DFT results

Within SCAN, substitutional C on the N site (CN) in Ge3N4 in I-43d (dopant: C, 6.25%) is found to have a net spin magnetic moment per cell of 1 μB and a maximum spin magnetic moment on a single atom of 0.268 μB.
Substitutional Sn on the Al site (SnAl) in AlInSb2 in P3m1 (doped at 1 in 9, biaxially strained by -1.2% in the (0001) plane) was studied in PET-MAD-S 1.6 (machine-learned potential), where its substitutional energy equals 0.58 eV.